Simulation summary

Mn2FeGe, slab cut parallel to the (110) plane, about 8 Å thick, with Re for the outermost Mn
functional: PBEsol
remark: doubtful
mean nearest-neighbor separation: 2.412 Å
thickness between the outermost atoms: 7.175 Å
substituent–host NN distance in the slab: 2.391 Å

Sc2MoAl3 (space group R-3m), neutral Sc-on-Al antisite, 24-atom cell, from the pure elements
functional: MS-B86bl
remark: doubtful: it includes the strain energy of another functional's geometry
formation energy: 1.8 eV

InAl2N3 (space group Cc), neutral V_{N} center (site 2 of 3), 36-atom cell, from the pure elements
functional: PBEsol
formation energy: 4.2 eV

TiGa (space group P-1)
functional: r²SCAN+SOC
DOS within ~0.4 eV of E_F: 0.724 states/eV per atom

Sc4GeAs2Se (space group P2/m)
functional: TM
DOS within ~0.4 eV of E_F: 0.226 states/eV per atom

PtSeTe (space group P-3m1), neutral V_{Pt} center (next to 3 Se and 3 Te), 36-atom cell
functional: r²SCAN+D3(BJ)
average displacement of first-nearest-neighbor atoms away from the defect site: 0.055 Å
largest atomic shift in the host crystal: 0.138 Å

Mg8Au3Sn2(0 1 0) surface (space group Cmmm), 6.8 Å film
functional: mBEEF
DOS within ~0.2 eV of E_F: 0.413 states/eV per atom

BiAs3Se6 (space group P21/m), Br_{Se} center (site 2 of 6), 1 in 24
functional: PBEsol
remark: doubtful
ΔE_sub: -0.2 eV

Ba3Pd2Ga2(1 0 0) surface (space group Immm), 8.7 Å film
functional: HSE12
remark: doubtful: it includes the strain energy of another functional's geometry
surface energy γ: 0.6 J/m2

Sn3GeSSe7 (space group P3m1), As substituting for Se (site 6 of 7), 1 in 21
functional: HSE06+D3(BJ)
computed widest DOS gap near the Fermi level E_F: 0.329 eV
computed E_gap (HOMO-LUMO): 0.000 eV

MnRh2Al3(1 1 0) surface (space group P4/mmm), 8.3 Å film
functional: r2SCAN
net magnetization: 0.6 μB/atom

B2 IrAl (space group Pm-3m), Mo_{Ir} center, 6.25% Mo
functional: PBEsol+DMFT
highest long-lived on-site d-electron moment in the paramagnetic (PM) phase: 0.202 μB
largest unscreened (instantaneous) d-shell local moment: 1.595 μB

In9SnBi2 (space group P4/mmm), neutral Sn_{Bi} center, 24-atom cell, from the pure elements
functional: r2SCAN
remark: doubtful: the cells may differ in a second way, such as a distortion that only some of them made, so their differences needn't come from the stated change
formation energy: -0.1 eV

LaCuSTe (space group P21/c)
functional: HSE06
modulus of rigidity (Hill average): 33.84 GPa
aggregate Young's modulus Y (VRH): 86.26 GPa
isotropic Poisson ratio (VRH): 0.275
polycrystalline longitudinal sound velocity: 4.141 km s⁻¹
transverse sound velocity v_t of the polycrystalline aggregate: 2.308 km s⁻¹
Debye temperature from elastic constants: 266.5 K

CoPt2Ni2 (space group R3m), (11-20) surface, 9.2 Å film
functional: BEEF-vdW
remark: doubtful: it includes the strain energy of another functional's geometry
surface energy γ: 1.9 J/m2

IrCu3Al6(11-20) surface (space group P3m1), 6.2 Å film
functional: PBEsol
surface energy γ: 1.5 J/m2